LiMgPdSn-type AlCoFeTi, electrons in the conduction band / HSE06 with spin–orbit coupling / thermopower S with 1e+18 carriers/cm³ at 900 K -828 μV/K / thermopower S with 1e+19 carriers/cm³ at 900 K -648 μV/K / thermopower S with 1e+20 carriers/cm³ at 900 K -451 μV/K / thermopower S with 1e+21 carriers/cm³ at 900 K -257 μV/K
Pd2P2O7 [C2/c], holes / r2SCAN with spin–orbit coupling (remark: The undoped crystal's own electrons and holes change the coefficient by 10 μV/K or more up to 10¹⁹ per cm³ at 900 K, and the second set's often at heavier doping and lower temperature too. Those values, of which some even have their sign reversed, hang on the gap, and on giving electrons and holes the same relaxation time. r2SCAN usually makes a gap too narrow. HSE06 gives these bands a gap of 2.85 eV; The holes are so heavy that they may hop rather than move in bands, which the calculation assumes) / thermopower S with 1e+18 carriers/cm³ at 900 K -527 μV/K / thermopower S with 1e+19 carriers/cm³ at 900 K 380 μV/K / thermopower S with 1e+20 carriers/cm³ at 900 K 445 μV/K / thermopower S with 1e+21 carriers/cm³ at 900 K 248 μV/K
BaBi2O4 [R-3m], electrons / r2SCAN with spin–orbit coupling / thermopower S with 1e+18 carriers/cm³ at 900 K -804 μV/K / thermopower S with 1e+19 carriers/cm³ at 900 K -606 μV/K / thermopower S with 1e+20 carriers/cm³ at 900 K -408 μV/K / thermopower S with 1e+21 carriers/cm³ at 900 K -207 μV/K
rhombohedral AuBiSeS [#160], holes / HSE06 with spin–orbit coupling / thermopower S with 1e+18 carriers/cm³ at 900 K 22 μV/K / thermopower S with 1e+19 carriers/cm³ at 900 K 504 μV/K / thermopower S with 1e+20 carriers/cm³ at 900 K 381 μV/K / thermopower S with 1e+21 carriers/cm³ at 900 K 188 μV/K
triclinic CaSi2O5, holes / HSE06 with spin–orbit coupling / thermopower S with 1e+18 carriers/cm³ at 900 K 772 μV/K / thermopower S with 1e+19 carriers/cm³ at 900 K 574 μV/K / thermopower S with 1e+20 carriers/cm³ at 900 K 375 μV/K / thermopower S with 1e+21 carriers/cm³ at 900 K 178 μV/K
rhombohedral InLaPO [#166], electrons in the conduction band / r2SCAN with spin–orbit coupling / thermopower S with 1e+18 carriers/cm³ at 900 K -770 μV/K / thermopower S with 1e+19 carriers/cm³ at 900 K -572 μV/K / thermopower S with 1e+20 carriers/cm³ at 900 K -374 μV/K / thermopower S with 1e+21 carriers/cm³ at 900 K -186 μV/K
orthorhombic GaScS3 [#62], holes / HSE06 with spin–orbit coupling / thermopower S with 1e+18 carriers/cm³ at 900 K 754 μV/K / thermopower S with 1e+19 carriers/cm³ at 900 K 556 μV/K / thermopower S with 1e+20 carriers/cm³ at 900 K 359 μV/K / thermopower S with 1e+21 carriers/cm³ at 900 K 173 μV/K
orthorhombic YBO3 [#63], electrons in the conduction band / HSE06 with spin–orbit coupling / thermopower S with 1e+18 carriers/cm³ at 900 K -771 μV/K / thermopower S with 1e+19 carriers/cm³ at 900 K -573 μV/K / thermopower S with 1e+20 carriers/cm³ at 900 K -375 μV/K / thermopower S with 1e+21 carriers/cm³ at 900 K -184 μV/K
rhombohedral DyOF [#166], holes / r2SCAN with spin–orbit coupling / thermopower S with 1e+18 carriers/cm³ at 900 K 813 μV/K / thermopower S with 1e+19 carriers/cm³ at 900 K 615 μV/K / thermopower S with 1e+20 carriers/cm³ at 900 K 416 μV/K / thermopower S with 1e+21 carriers/cm³ at 900 K 218 μV/K
orthorhombic CuLuSrS3 [#63], electrons in the conduction band / HSE06 with spin–orbit coupling / thermopower S with 1e+18 carriers/cm³ at 900 K -568 μV/K / thermopower S with 1e+19 carriers/cm³ at 900 K -371 μV/K / thermopower S with 1e+20 carriers/cm³ at 900 K -184 μV/K
orthorhombic MgBaSi [#62], holes / HSE06 with spin–orbit coupling / thermopower S with 1e+18 carriers/cm³ at 900 K 43 μV/K / thermopower S with 1e+19 carriers/cm³ at 900 K 147 μV/K / thermopower S with 1e+20 carriers/cm³ at 900 K 258 μV/K / thermopower S with 1e+21 carriers/cm³ at 900 K 97 μV/K
enstatite (MgSiO3), electrons in the conduction band / r2SCAN with spin–orbit coupling / thermopower S with 1e+18 carriers/cm³ at 900 K -532 μV/K / thermopower S with 1e+19 carriers/cm³ at 900 K -336 μV/K / thermopower S with 1e+20 carriers/cm³ at 900 K -153 μV/K